Calculated properties

W₆OsPt (space group Pm3̄) by hybrid DFT (HSE06) -> calculated band-gap energy 0.00 eV
YZr₅N₆ (space group C2/m) by DFT (r2SCAN) -> calculated band-gap energy 0.00 eV
Be₇C₂N₂ (space group P4̄m2) by hybrid DFT (HSE06) -> calculated band-gap energy 2.77 eV
MgPdBe₄ (space group F4̄3m) by DFT (r2SCAN) -> calculated band-gap energy 0.00 eV